Calculated properties

OFR2 gives Ru3RhAl4 [Pmmm] a formation energy per atom of -0.77 eV per atom. r2SCAN+rVV10 predicts that CaIrGaAl [R3m, No. 160] (remark: doubtful: it includes the strain energy of another functional's geometry) has a formation energy per atom of -0.67 eV per atom. DFT-r2SCAN predicts that SrMgPd2Zn2 [P-3m1, No. 164] has a formation energy per atom of -0.55 eV per atom. BLYP gives ZrCuGe2 [P4/nmm, No. 129] a formation energy per atom of -0.34 eV per atom. r2SCAN+SOC gives Ti4CN2 [I4/mmm, No. 139] a formation energy per atom of -1.48 eV per atom. MS2 predicts that TiMoAlN [P-6m2, No. 187] has a formation energy per atom of -0.74 eV per atom. DFT-HSE06 predicts that CaMg2Al2Se6 [P1, No. 1] has a formation energy per atom of -1.29 eV per atom. r2SCAN+D3(BJ) gives SrO [P63/mmc, No. 194] (wurtzite starting geometry) a formation energy per atom of -2.95 eV per atom. In the lab, SrO (Fm-3m) shows a formation enthalpy of -590.4 kJ/mol (298 K).